Q: What does RPBE//r2SCAN+rVV10 give for the reaction HfCl4 → HfCl3* + Cl* on bare (111) face of iridium (simulation cell cross-section 1.02 nm²) (remark: not checked against measurements)?
A: The reaction energy from the separated reactants to the adsorbed products is 0.33 eV.

Task: estimate the rev-vdW-DF2 result for bond scission in adsorbed SiBrI₂ yielding SiI₂* + Br* on the Si/Ti-terminated (131) plane of the C54 polymorph of TiSi₂ (Miller indices for a < b < c) (remark: not checked against measurements).
Answer: surface reaction energy ΔE, each adsorbate in its own cell -0.39 eV

Task: estimate the HSE06 result for a vacancy of Al in α-Al2O3 in R-3c (net spin 2 μB at charge +1 and 3 μB at charge 0, in a metastable form at charge +1) (remark: may be a broken-symmetry spin state; the spin is unsure; such values missed their lab check).
Answer: FWHM at 0 K of the luminescence from electron capture by a centre of charge +1 0.54 eV

Q: What does r2SCAN on r2SCAN+rVV10 geometries give for a free-standing (0001) film of 4 cation layers cut from wurtzite (P63mc) ZnO (2×2 cell, with 2 × (OH⁻ added on the positive face and H⁺ added on the negative face) per 36 Å² cell) (remark: not checked against measurements; rough, as the bare film leaves this phase)?
A: The energy of reaction of the pristine film with H₂O, per charge pair formed on its faces (negative if exothermic) is -1.741 eV.

Q: What does HSE06+rVV10 on r2SCAN+rVV10 geometries give for one Mo atom on free-standing graphene with a divacancy rebuilt as three pentagons and three heptagons (remark: the same calculation in r2SCAN+rVV10 missed its lab check)?
A: The E_bind at the most favourable binding site, free-atom reference, positive when bound is 2.26 eV and the energy at the most stable site relative to an adatom on the pristine sheet is -1.99 eV.

Q: What does RPBE//rev-vdW-DF2 give for the reaction CH3CCH* + O* → CH3CC* + OH* on Mo(321) (remark: not checked against measurements)?
A: The surface reaction energy ΔE, each adsorbate in its own cell is 0.48 eV.

Q: What does transition-state theory on optB88-vdW//r2SCAN+rVV10 give for the reaction O-H* + MoO2Cl2 → O-MoOCl2(OH)* at a full inhibitor layer of butylphosphonic acid (bound by BuPO3H2 + OH* → PC4H10O3* + H2O; 4.7 per nm²), less one molecule per cell, on amorphous Ta2O5 with 4.7 OH per nm² (1.27 nm² cell, gas at 10 Pa) (remark: not checked against measurements; a surface atom is drawn up, over an unknown barrier; an unconfirmed saddle; one patch of a glass that a learned potential made; the product can fall back, so it assumes a further step that takes 1 s; the reference layer relaxed to a lower form; the slab has a lower form; with estimated vibrations)?
A: The log10(net TOF / s⁻¹) at 250 °C, without competing reactions is -13.7, the log10(net TOF / s⁻¹) at 400 °C, without competing reactions is -13.7 and the log10(net TOF / s⁻¹) at 550 °C, without competing reactions is -13.7.

Task: estimate the RPBE on rescaled r2SCAN geometries result for an isolated [0001] nanowire with a diameter of 1.24 nm, made of osmium (Os) in P6₃/mmc, hexagonal (37 atoms/cell) (remark: functionals differ widely on its moments).
Answer: g(EF), electronic density of states per atom at the Fermi level 1.16 states/(eV atom)

Task: estimate the HSE06 result for V_O with added H near the a-Al₂O₃/a-In₃GaZn₂O₈ interface (2.6 Å into the a-In₃GaZn₂O₈ from interface 1) (remark: one site in one model; the passivant doesn't stay bonded at the defect; includes a wider rearrangement of the stack; its depth differs with its charge; not checked against measurements).
Answer: H binding energy relative to interstitial H 5.3 Å into a-In₃GaZn₂O₈, positive if bound, EF at the CBM of a-In₃GaZn₂O₈ -0.35 eV

Q: What does LDA on r2SCAN+rVV10 geometries give for a pair of scandium atoms replacing aluminum at the 180-degree domain wall on (213̄0) in wurtzite AlN (IDB* inversion domain boundary, kinks every 2½ unit cells, wall step by motion of these kinks, defect charge 0, positions (0.333, 0.667, 0) and (-0.333, 0.333, -0.5) in units of the nonpolar parent's lattice vectors, 1 defect per 82 Å² of wall) (remark: not checked against measurements)?
A: The overall energy barrier for the domain wall to pass the defect, easier direction is 1.183 eV, the overall energy barrier for the domain wall to pass the defect, harder direction is 1.183 eV and the energy barrier for moving the defect-free domain wall over the same wall area is 0.976 eV.

Q: What does ωB97M-V/SMD//B3LYP-D4 give for the oxidative attack of aqueous HO₂⁻ on the Ge–Si bond of the GeH(SiH₃)₂–SiH₃ cluster model of SiGe (explicit solvation by 3 extra waters, 1 molar etchant, oxidation in more than one elementary step) (remark: this method missed its lab check)?
A: The electronic energy of the entrance-channel complex relative to the separated-reactant asymptote is -32.6 kJ mol⁻¹, the ΔE_elec of TS1 (Si-O formation) vs. separated reactants is -27.4 kJ mol⁻¹, the electronic energy of the first intermediate relative to the separated reactants (with the bond whole) is -51.2 kJ/mol, the electronic energy of the second intermediate relative to the separated reactants (with the bond broken and nothing in its place) is -54.1 kJ/mol, the electronic energy of the third transition state relative to the separated reactants (Ge-O forms and O-O breaks) is -3.4 kJ/mol and the relative electronic energy of the product complex (separated reactants set to zero) is -468.6 kJ mol⁻¹.

Q: What does r2SCAN give for the (V_O–V_O) defect complex in bromellite (beryllium monoxide) (charge 0, atom: O with 4 Be at 1.64 to 1.66 Å, 2.7 Å from the defect) (remark: leaves out electrons in basins with no nucleus)?
A: The O Bader charge q (ground state) is -1.75 e and the change in O Bader charge relative to the perfect crystal is -0.03 e.